Computed values

* FeMn3 in #71: r2SCAN, with independent particles film's extinction coefficient k at 193 nm 2.00, film's refractive index n at 193 nm 1.04, thickness for an optical density of 3 at 193 nm 56 nm
* BiSc2O in #129: r2SCAN, with independent particles film's extinction coefficient k at 193 nm 1.92, film's refractive index n at 193 nm 1.38
* IrPdO4 in #10: r2SCAN, with independent particles film's extinction coefficient k at 193 nm 1.52, film's refractive index n at 193 nm 1.75, thickness for an optical density of 3 at 193 nm 70 nm
* SnNi5Se2 in #139: r2SCAN, with independent particles film's extinction coefficient k at 193 nm 1.41, film's refractive index n at 193 nm 1.67
* Tl3Pb4Bi in Pmna: r2SCAN+rVV10, with independent particles film's extinction coefficient k at 193 nm 1.74, film's refractive index n at 193 nm 0.40, thickness for an optical density of 3 at 193 nm 69 nm
* Al2NiGd in #63: r2SCAN, with independent particles film's extinction coefficient k at 193 nm 2.09, film's refractive index n at 193 nm 1.42
* MgBaO2 in #152: r2SCAN with the gap of HSE06, with independent particles film's extinction coefficient k at 193 nm 0.39, film's refractive index n at 193 nm 2.31
* Pr4GeSbTe2 in #10: r2SCAN+rVV10, with independent particles film's extinction coefficient k at 193 nm 2.15, film's refractive index n at 193 nm 1.51